| Formula | System | Method | Remark | Result |
|---|---|---|---|---|
| pristine Pt(111) | ordered monolayer of the carboxylic acid C13H26O2 (R-COOH → RCOO* + ½ H2, R = dodecyl) | BEEF-vdW on rev-vdW-DF2 geometries | not checked against measurements; a small difference, which magnifies errors | reaction energy per added molecule (on going from 3.75 to 4.28 per nm², negative if favourable) -0.7 eV; reaction energy per added molecule (on going from 4.28 to 5.00 per nm², negative if favourable) 0.5 eV |
| uncoated rutile-phase TiO$_2$(110) | ordered monolayer of the phosphonic acid C11H26NO3P (R-PO(OH)2 → RPO3H* + H*, R = 11-aminoundecyl, H* on a surface anion) | r2SCAN+rVV10 on rev-vdW-DF2 geometries | not checked against measurements; sensitive to the slab's thickness; a small difference, which magnifies errors; at one density or more, not every molecule is bonded to the surface; at one density or more, protons moved, so the layer isn't quite the equation's product | reaction energy per added molecule (on going from 3.49 to 5.23 per nm², negative if favourable) -2.0 eV |
| pristine Ta(110) | ordered monolayer of the carboxylic acid C12H25NO2 (R-COOH → RCOO* + ½ H2, R = 11-aminoundecyl) | optB88-vdW on rev-vdW-DF2 geometries | not checked against measurements; a small difference, which magnifies errors; at one density or more, a carboxylate has bent over, and binds through its carbon too | reaction energy per added molecule (on going from 3.72 to 4.35 per nm², negative if favourable) -3.5 eV; reaction energy per added molecule (on going from 4.35 to 5.21 per nm², negative if favourable) -3.7 eV |
| bare tetragonal SrTiO3(001), TiO2-ended | ordered monolayer of the sulfonic acid C6H6O3S (R-SO3H → RSO3* + H*, R = phenyl, H* on a surface anion) | rev-vdW-DF2 | not checked against measurements; a small difference, which magnifies errors | reaction energy per added molecule (on going from 2.20 to 3.30 per nm², negative if favourable) -2.9 eV; reaction energy per added molecule (on going from 3.30 to 4.95 per nm², negative if favourable) -0.6 eV |
| pristine (0001) face of the α polymorph of Al$_2$O$_3$ | ordered monolayer of the phosphonic acid C11H26NO3P (R-PO(OH)2 → RPO3H* + H*, R = 11-aminoundecyl, H* on a surface anion) | r2SCAN+rVV10 on rev-vdW-DF2 geometries | not checked against measurements; a small difference, which magnifies errors; at one density or more, protons moved, so the layer isn't quite the equation's product; at one density or more, includes a rearrangement of the surface | reaction energy per added molecule (on going from 2.56 to 3.41 per nm², negative if favourable) -2.3 eV; reaction energy per added molecule (on going from 3.41 to 5.11 per nm², negative if favourable) -4.7 eV |
| pristine Au(111) | ordered monolayer of the phosphonic acid C11H23O3P (R-PO(OH)2 → RPO3H* + ½ H2, R = undec-10-enyl) | rev-vdW-DF2 | not checked against measurements; without the herringbone reconstruction; a small difference, which magnifies errors | reaction energy per added molecule (on going from 3.43 to 3.92 per nm², negative if favourable) -0.9 eV; reaction energy per added molecule (on going from 3.92 to 4.58 per nm², negative if favourable) -1.7 eV |